First-principles data

SnGe$_4$SiN$_8$ (space group No. 12), Ga incorporated on the Ge sublattice (4-fold site), 1 in 8 by hybrid DFT (HSE06) (remark: doubtful) → net spin magnetic moment per cell 0.499 μB, maximum spin magnetic moment on a single atom 0.101 μB
GeSi$_3$ (space group No. 156), P incorporated on the Si sublattice (site 8 of 12), 1 in 48 by DFT (PBEsol) (remark: doubtful: the moment doesn't fit the electron count, so bands are partly filled on this k-mesh) → net spin magnetic moment per cell 0.741 μB, maximum spin magnetic moment on a single atom 0.030 μB
Ga$_2$AsSb (space group No. 156), neutral antisite Sb on the Ga sublattice (next to 1 As and 3 Sb), 36-atom cell by DFT (LDA) (remark: doubtful) → net spin magnetic moment per cell 0.001 μB
Mg3Al2N4 (space group C2/c), neutral Al vacancy, 36-atom cell by rVV10 → net spin magnetic moment per cell 2.926 μB, maximum spin magnetic moment on a single atom 0.275 μB
Cu2WS4, As substituting for S in a sheet, 12.5% As by DFT (PBEsol) → net spin magnetic moment per cell 1 μB, maximum spin magnetic moment on a single atom 0.205 μB
aluminium fluoride (space group No. 221), neutral F vacancy, 32-atom cell by BLYP+D3(BJ) → net spin magnetic moment per cell 1 μB, maximum spin magnetic moment on a single atom 0.306 μB
KHgAs (space group P63/mmc), Ga substituting for Hg, 1 in 8 by DFT (LDA) (remark: doubtful) → net spin magnetic moment per cell 0.000 μB, maximum spin magnetic moment on a single atom 0.000 μB
wurtzite cadmium telluride, Mn incorporated on the Cd sublattice, under +1.6% of biaxial strain in the (0001) plane, 5.56% Mn by DFT (PBEsol) → net spin magnetic moment per cell 5.002 μB, maximum spin magnetic moment on a single atom 4.176 μB
Mg$_3$FeS$_8$ (space group No. 148), N incorporated on the S sublattice (next to 1 S), 6.25% N by DFT (PBEsol) (remark: doubtful) → net spin magnetic moment per cell 0.996 μB, maximum spin magnetic moment on a single atom 0.406 μB
InGaPAs (space group R3m), Ge substituting for In, 1 in 7 by DFT (PBE) (remark: doubtful) → net spin magnetic moment per cell 0.239 μB, maximum spin magnetic moment on a single atom 0.027 μB
VTaAl$_2$O$_8$ (space group No. 8), neutral O vacancy (site 7 of 8), 36-atom cell by DFT (PBEsol) → net spin magnetic moment per cell 2 μB
boron nitride (space group No. 187), neutral B vacancy (site 1 of 2), 48-atom cell by DFT (LDA) → net spin magnetic moment per cell 3 μB, maximum spin magnetic moment on a single atom 0.301 μB
α-Si3N4 (space group P31c), Sb substituting for Si (site 2 of 2), 1 in 12 by PBE+D3 → net spin magnetic moment per cell 1 μB, maximum spin magnetic moment on a single atom 0.503 μB
MgGaInO$_4$ (space group No. 160), Pb incorporated on the In sublattice, 1 in 4 by DFT (r2SCAN) (remark: doubtful) → net spin magnetic moment per cell 0.125 μB, maximum spin magnetic moment on a single atom 0.021 μB
iron diarsenide (space group No. 58), Ir incorporated on the Fe sublattice, 1 in 8 by DFT (PBEsol) → net spin magnetic moment per cell 0.994 μB, maximum spin magnetic moment on a single atom 0.441 μB
beta-sodium disulfide, P incorporated on the S sublattice, under +1% of biaxial strain in the (0001) plane, 1 in 16 by DFT (PBE) → net spin magnetic moment per cell 1 μB, maximum spin magnetic moment on a single atom 0.638 μB